DFT results

Compound	Space group	Functional	Remark	ω_max(Γ) [cm^-1]
chalcopyrite silver aluminum ditelluride	-	r2SCAN+rVV10	without LO-TO splitting	318
silver orthothiophosphate	Pmn2₁	r2SCAN	without LO-TO splitting	535
sodium lead bromide Na₂PbBr₄	Cmmm	HSEsol	without LO-TO splitting	174
Al5O6(BO3)	Cmc21	B3LYP	without LO-TO splitting	1391
SrGa2As2O7	R32	HSE06	without LO-TO splitting	958
indium vanadium oxide In₂V₂O₇	C2/m	r2SCAN	without LO-TO splitting	788
ordered BeTe₀.₅Se₀.₅	I-42d	r2SCAN	without LO-TO splitting	569
LiMgBN₂	I-4m2	r2SCANh	without LO-TO splitting	1745